Simulation summary

- AlInN2 in No. 160, -1% biaxial strain in the (0001) plane: PBEsol volume 13 Å³/atom
- BaSrHfPbO6 in F-43m: GW (G₀W₀@PBE) computed band gap 3.5 eV
- Ti4O5 in No. 87: GFN1-xTB (tight binding) volume 10 Å³/atom
- Rb3TaO8 in No. 121: LDA energy of formation -1.7 eV/atom